DFT results

formula; symmetry; theory; enthalpy of formation [eV atom⁻¹]
NbTaCo2; P4/mmm; GGA-PBE; -0.09